Simulation summary

r²SCAN shifted to the HSE06 gap gives FrCuGaF6 (Imma, #74) a direct-transition absorption onset at α = 1 × 10⁴ cm⁻¹ of 4.67 eV, a computed absorption onset relative to the band gap of 0.15 eV, a direct-transition absorption onset at α = 10 × 10⁴ cm⁻¹ of 6.20 eV, an α_dir(589 nm) of 0.00 per μm and an ideal PCE at 0.5 μm absorber thickness (direct transitions only) of 0.0 %.